| formula | space group | theory | V/N [Å³/atom] |
|---|---|---|---|
| Sc2Re | R-3m | r2SCAN | 20.4 |
| BSc₃Se₆ | C2/m, #12 | r2SCAN+rVV10 | 23.4 |
| Bi₆Mg₁₀MnTe₂ | Pm, #6 | r2SCAN+rVV10 | 28.5 |
| F₂Ru₃S₅ | P2₁/c, #14 | r2SCAN+rVV10 | 14.7 |
| Ga5BiP4 | Pmn21 | r2SCAN+rVV10 | 21.4 |
| HfO₂Pd | R3̄m, #166 | r2SCAN | 14.2 |
| Li₅NaS₃ | Imm2, #44 | r2SCAN+rVV10 | 16.6 |
| GaPt₃Ru₃ | P4/nmm, #129 | r2SCAN | 14.4 |
| CoN₄Sc₂V | P1̄, #2 | HSE06 | 10.1 |
| AlBHfO₅ | C2/m, #12 | r2SCAN | 9.6 |
| NaGaSn | F-43m | r2SCAN+rVV10 | 24.7 |
| FeHfMnN₃ | Cm, #8 | r2SCAN | 11.9 |